O₂ on the Ru/Si-terminated CsCl-type RuSi(110) surface
functional: RPBE//rev-vdW-DF2
remark: the same calculation in rev-vdW-DF2 missed its lab check on binding energies
ΔG_ads (harmonic approximation, 200 °C, 10 Pa): 0.44 eV
ΔG_ads (harmonic approximation, 300 °C, 10 Pa): 0.69 eV
ΔG_ads (harmonic approximation, 400 °C, 10 Pa): 0.93 eV

Ge-doped GaAs (F-43m, 6.9×10²⁰ cm⁻³, 3.12% of Ga sites substituted), without spin-orbit coupling, periodic arrangement of neutral dopant atoms, undoped bulk r2SCAN cell dimensions
functional: DFT-r2SCAN
remark: not checked against measurements
energy separation of the L valley from the lowest conduction band minimum in the undoped crystal: 0.409 eV
dopant-induced change in the L-valley offset from the conduction band edge: 0.135 eV

Al-doped wurtzite ZnO with Al on 12.5% of cation sites and charge-compensating vacancies on 6.25% of cation sites, zero external stress, random alloy modelled by one Zn₃₉Al₆O₄₈ SQS
functional: r2SCAN+rVV10
cell volume per cation: 22.86 Å^3
axial ratio c/a: 1.604
average internal parameter u: 0.3824

amorphous InGaZnO4 (cooled at 3 K/ps), O atom (bonded to 1 Ga and 3 Zn; 3.62 Å from the defect) at an O vacancy (charge 0; the missing O was bonded to 3 In and 1 Zn; nearest metals Zn at 1.7 Å, In at 1.8 Å, In at 2.6 Å, In at 3.1 Å and In at 3.3 Å)
functional: LAK on r2SCAN geometries
remark: such values missed their lab check; a learned potential made the glass; the sign means little, as η is near 1
¹⁷O quadrupole coupling constant (C_Q): 2.64 MHz

Mo(110) (clean surface), trimethylaluminium adsorbed, 1.12 nm² periodic slab model
functional: r2SCAN+rVV10
remark: a lower, reacted state exists
closest Al···Mo contact, Al of the molecule to Mo of the surface: 2.72 Å
closest C···Mo contact, C of the molecule to Mo of the surface: 2.56 Å
largest relative Al–C bond length change (elongation) in the adsorbed molecule: 3 %

overlayer of C₆H₆ on the Si-terminated hexagonal MoSi₂(101̄1) surface, periodic surface cell of 1.78 square nanometres
functional: optB88-vdW//rev-vdW-DF2
remark: not checked against measurements
average chemisorption or physisorption energy per adsorbate at 0.6 per nm², negative if bound: -0.60 eV
average chemisorption or physisorption energy per adsorbate at 1.1 per nm², negative if bound: -0.61 eV
average chemisorption or physisorption energy per adsorbate at 1.7 per nm², negative if bound: -0.63 eV
average chemisorption or physisorption energy per adsorbate at 2.2 per nm², negative if bound: -0.65 eV
average chemisorption or physisorption energy per adsorbate at 2.8 per nm², negative if bound: -0.63 eV
average chemisorption or physisorption energy per adsorbate at 3.4 per nm², negative if bound: -0.64 eV

gas-phase silylation Cu(iPr-amd) + Si2H6 → Cu(SiH3) + SiH3N(C(CH3)(NCH(CH3)2))(CH(CH3)2), iPr-amd: N,N'-diisopropylacetamidinate
functional: PBE0-D3(BJ)//ωB97X-D3(BJ)
remark: not checked against measurements; the saddle lies below the separated products
H(TS) − H(separated reactants) at 298 K on the singlet (S = 0) surface: -51.9 kJ/mol

cubic gallium phosphide, vacant gallium site (Va_Ga), charge -1, spin 1, about C3v symmetry, nucleus: P with 4 Ga at 2.36 to 2.39 Å, 3.91 Å from the atom with the most spin, mean of 6 alike
functional: r2SCAN on HSE06 geometries
integrated spin magnetization in the atom's Voronoi volume: 0.042 electrons

the gas-phase reaction PH3 + H2O → PH2(OH) + H2
functional: PBE0-D3(BJ)
imaginary frequency of the transition state (absolute value): 1311 cm^-1
d(O-H) of the breaking bond in the transition state: 1.107 Å
d(P-H) of the breaking bond in the transition state: 1.791 Å
forming H-H bond length in the transition state: 1.168 Å
interatomic distance between phosphorus and oxygen in the transition state, for the bond that forms: 1.913 Å

bare TiN(100) surface versus an amorphous SiO₂ surface with 4.1 OH per nm², initial uptake of trichloro(cyclopentadienyl)hafnium with no inhibitor, 10 Pa precursor partial pressure
functional: transition-state theory on rev-vdW-DF2//r2SCAN+rVV10 (no better than guessing on published processes)
remark: this method missed its lab check on sticking probabilities; first steps on ideal surfaces, not a film's selectivity; one patch of a glass that a learned potential made; the limits are for a further step that takes 1 s or no time; the slab has a lower form; this approach missed its lab check on selectivity; uptake on SiO2 may be too low; uptake on TiN(100) may be too high
lower bound on log10 of the TiN(100):SiO₂ uptake-rate ratio at 350 °C: 1.1
upper-bound log10 uptake-rate ratio TiN(100)/SiO₂ at 350 °C: 3.6

titanium-doped Hf₀.₅Zr₀.₅O₂ in the polar Pca2_1 phase, Ti on 6.25% of cation sites, -1% biaxially strained (111) film, disorder represented by a single Hf₁₅Zr₁₅Ti₂O₆₄ SQS, concerted polarization flip, polar and spacer layers exchanging roles
functional: DFT-r2SCAN
remark: the same calculation in r2SCAN+rVV10 missed its lab check; another path to the same state is lower; real films switch at far lower fields
intrinsic E_c from the steepest slope of the path (forward): 8.9 MV/cm
ideal coercive field from the steepest point of the switching energy profile, backward: 8.6 MV/cm

alpha-quartz SiO2 (space group P3221), As on Si's site next to N on O's site, charge +1, spin 1/2, about C1 symmetry, nucleus: As with 3 O at 1.68 Å and 1 N at 1.76 Å, part of the defect, 1.76 Å from the atom with the most spin
functional: r2SCAN on HSE06 geometries
remark: the isotropic part lacks core polarization; in a test radical the isotropic part was over 25% off the all-electron value
⁷⁵As isotropic hyperfine coupling constant a_iso: -102 MHz
⁷⁵As anisotropic hyperfine constant b (A∥ = a + 2b): -3.69 MHz

face-centred cubic Cu(111) contact with a 2-atomic-layer hexagonal close-packed Ti(0001) interlayer, stacking sequence from the bottom, 4:3:4 surface-cell match, coherency strain at most 0.4%, relative azimuthal rotation of close-packed rows between neighbours 30° then 30°, twin relationship between the leads
functional: DFT-PBEsol
remark: the same calculation in r2SCAN missed its lab check; an idealized interface; a lower structure may exist
thermodynamic work of adhesion, Ti/upper Cu interface: 3.60 J/m2

2H-WSe2 (space group P63/mmc), vanadium (V, which isn't a vacancy) on W's site, with the pure elements as reservoirs
functional: DFT-HSE06
remark: a hybrid suits this metal reservoir poorly; not checked against measurements
formation energy ΔE_f with the Fermi level at the center of the bandgap: -0.82 eV
thermodynamically stable charge state at E_F = E_VBM + E_g/2: -1 e
energy of formation for net charge -1 with the electron chemical potential at the VBM: -0.07 eV

W(110) (clean surface), reaction Hf(OtBu)4 → C16H35HfO4* + H* (by C-H scission; Hf(OtBu)4 = tetrakis(tert-butoxo)hafnium) at a full inhibitor layer of bis(dimethylamino)dimethylsilane (bound by SiMe2(NMe2)2 → SiC4H12N* + C2H6N*; 1.3 per nm²), less one molecule per cell,, 1.48 nm² periodic slab model
functional: r2SCAN+rVV10
remark: not checked against measurements
transition-state energy relative to the separated reactants: -0.57 eV
increase in TS energy caused by the inhibitor, relative to the uninhibited surface, each at its best site: 2.34 eV
energy of the adsorbed products relative to the separated reactants: -1.95 eV

Si0.5Ge0.5(100)-(2×1), with one Cl on each dimer atom, after replacing 3.3 Cl per nm² by F, 1.23 nm² cell
functional: r2SCAN+rVV10
remark: one random arrangement of the alloy
N_broken (back bonds, per cell): 0.0

gas-phase dissociation SF3Cl⁺ (in loosely held pieces) → SF3⁺ + Cl
functional: ωB97M-V//ωB97X-D3(BJ)
remark: not checked against measurements
energy change on dissociation at 0 K: 0.30 eV

amorphous SiOCN with 11% H (modelled as Si40O40N18C10H14), reaction Si-N + H2 → Si-H + H-N of one molecule with one Si-N bond, at one 1.73 Å bond picked for a low transition state, with the attacked Si bonded to 2 O, 1 N and 1 C, and the leaving N to 3 Si at angles of 107° and 135° to the bond
functional: PBE0-D3(BJ) on r2SCAN+rVV10 geometries
remark: barely checked against measurements; the glass is a bond-switching model; probably about 0.2 eV too low, to judge by coupled cluster on molecules; the highest of 2 saddles; the attacked bond doesn't fully break
transition-state energy relative to the gas-phase molecule and pristine glass: 1.89 eV
energy barrier relative to the most stable pre-reaction complex at the bond: 2.04 eV

nitrogen substituting for oxygen in amorphous indium gallium zinc oxide (In:Ga:Zn = 3:2:1), on a host O site, original nearest neighbours Ga (1.88 Å), Ga (1.89 Å), In (2.25 Å) and In (2.29 Å)
functional: DFT-r2SCAN
remark: a learned potential made the glass; not checked against measurements, and a related check on crystals missed; a single hole may be bound too weakly; one site in one model
effective electron correlation energy (U): -0.01 eV

gas-phase dissociation GaCl3(thf) → GaCl2(thf) + Cl, thf: tetrahydrofuran
functional: ωB97M-V//ωB97X-D3(BJ)
remark: not checked against measurements
bond dissociation energy at 0 K: 4.49 eV

amorphous Si3N4 with 4.3 NH2 and 4.3 NH per nm², H2 adsorbed on a full inhibitor layer of acetylacetone (enol) (bound by Hacac + NH2* → C5H7O2* + NH3; 3.4 per nm²), 1.16 nm² cell
functional: transition-state theory on r2SCAN+rVV10
remark: this method missed its lab check on layers' densities and losses; one patch of a glass that a learned potential made; the slab has a lower form
log10 of the pre-exponential for desorption of the adsorbed molecule without reaction, in s⁻¹, at 250 °C: 12.8
log10 of the first-order rate constant for molecular desorption in s⁻¹ at 250 °C: 13.0
log10 of the first-order rate constant for molecular desorption in s⁻¹ at 350 °C: 13.0
log10 of the first-order rate constant for molecular desorption in s⁻¹ at 450 °C: 12.9

thermal Ir ALD on Ir(211) using CpIr(CO)2 followed by NH₃, doses: 10 Pa for 2 s then 100 Pa for 10 s, with 5 s purges
functional: a mean-field microkinetic model on rev-vdW-DF2 (worse than guessing on published processes)
remark: this model missed its lab check; every site acts as a step edge in the model; the precursor already loosens a ligand as it lands; the model has no sink for the precursor's carbon, so any that stays limits growth; self-limited growth
net Ir GPC at 300 °C: 8.3 atoms/nm²
net Ir GPC at 400 °C: 7.4 atoms/nm²

Ni substituting for Ru at the Σ5 (310)[001] symmetric tilt grain boundary in CsCl-type RuAl, substituting for Ru 0.6 Å from the boundary plane, one solute atom per 0.84 nm²
functional: DFT-r2SCAN
remark: not checked against measurements
impurity segregation energy with respect to a substitutional lattice site in bulk RuAl (negative if bound): 0.73 eV

amorphous In-Ga-Zn-O (In:Ga:Zn = 1:2:1), O atom (bonded to 1 In and 2 Ga at 1.86 to 2.16 Å) (the lower in coupling of 2 such), undefected host, quenched structure no. 4
functional: DFT-r2SCAN
remark: such values missed their lab check; a learned potential made the glass
¹⁷O quadrupole coupling constant (C_Q): 5.77 MHz
η (EFG): 0.61

4H-SiC (P63mc) with Sn on 0.781% of the Si sites (3.8×10²⁰ cm⁻³), periodic array of neutral dopants, site beside 4 C (hexagonal), at the undoped r2SCAN lattice, site symmetry 3m, no spin-orbit coupling
functional: DFT-r2SCAN
remark: the same calculation in HSE06 missed its lab check; another form is close in energy, and other methods may prefer it
calculated dopant-induced band-gap change ΔE_g between host-derived band edges: 0.000 eV

gas-phase reaction GaCl(NMe2)2 → GaCl(NMe2) + NMe2
functional: ωB97M(2)//PBE0-D3(BJ)
remark: not checked against measurements
bond dissociation enthalpy (BDE) at 298 K: 312.7 kJ/mol

transgranular (lattice) diffusion of H in fcc Al
functional: DFT-r2SCAN
remark: this method missed its lab check
Q_d, including any defect formation: 0.21 eV

hafnium oxide (HfO₂) (space group No. 29), vacant hafnium site (Va_Hf), spin-polarized, total moment 1 μB at charge state -3 and 0 μB at charge state -4, not the lowest-energy structure but a metastable one at charge state -4
functional: HISS
remark: one charge is never the lowest (negative U)
generalised configuration coordinate offset ΔQ between the -3 and -4 charge states: 3.69 amu^½ Å
max. atomic displacement, -3/-4: 0.27 Å

V_O in a-Ga-Zn-O (Ga:Zn = 1:2), realization no. 2 of the 156-atom cell
functional: r2SCAN + transition-state theory
remark: a learned potential made the glass; not checked against measurements; corrected for the glass's own relaxation
trap-limited defect diffusivity at 100 °C as log10(D in cm²/s), E_F at the CBM, trapping in charge state 0: -26.3
trap-limited defect diffusivity at 200 °C as log10(D in cm²/s), E_F at the CBM, trapping in charge state 0: -21.2
trap-limited defect diffusivity at 300 °C as log10(D in cm²/s), E_F at the CBM, trapping in charge state 0: -17.9
trap-limited defect diffusivity at 400 °C as log10(D in cm²/s), E_F at the CBM, trapping in charge state 0: -15.5

adsorbed SiHI₃ on Cu(111)
functional: r2SCAN+rVV10//rev-vdW-DF2
remark: the same calculation in rev-vdW-DF2 missed its lab check; some starts fell apart, so it may be short-lived
energy of adsorption (negative = exothermic): -1.15 eV
ΔE_f (vs. HI(g), SiH₄(g), H₂(g)): -3.25 eV

amorphous In-Ga-Zn-O (In:Ga:Zn = 2:2:1), O atom (bonded to 1 In and 2 Ga at 1.80 to 2.25 Å), undefected host, quenched structure no. 3
functional: r2SCAN with semicore states
remark: such values missed their lab check; a learned potential made the glass
¹⁷O quadrupole coupling constant (C_Q): 4.44 MHz

the gas-phase addition MoO2(acac)2 + H2 → MoH(O)(acac)2(OH), acac: acetylacetonate
functional: ωB97X-D3(BJ)
d(H–H) of the cleaved bond in the product: 3.93 Å
bond order (Mayer) of the cleaved hydrogen–hydrogen bond in the reaction product: 0.00
r(Mo–H) for the bond formed in the product: 1.64 Å
MBO(Mo–H) for the new bond in the product: 0.95
r(H–O) for the bond formed in the product: 0.97 Å
MBO(H–O) for the new bond in the product: 0.94